Simulation summary

Hf4S4SeTe3 (space group P3m1), Y substituting for Hf (next to 3 S and 3 Se), 1 in 12 | MS1 | density of states within about 0.4 eV of the Fermi energy: 0.205 states/eV per atom
Co2AgZn9 (space group P4/mmm), neutral Co-on-Zn antisite (site 1 of 4), 48-atom cell | r2SCAN+rVV10 | density of states within about 0.4 eV of the Fermi energy: 0.349 states/eV per atom | spin polarisation near the Fermi level: -34.01 % | net magnetic moment of the simulation cell (spin only): 13.95 Bohr magnetons | maximum atom-resolved spin moment: 1.803 Bohr magnetons
Bi1 Ni1 Sn6 (space group C2/m) | SG4 | density of states within about 0.4 eV of the Fermi energy: 0.483 states/eV per atom
In3 Ni1 Si2 Y3 (space group P31m), neutral Si self-interstitial (Si_i), 27-atom supercell | PBEsol | density of states within about 0.4 eV of the Fermi energy: 0.473 states/eV per atom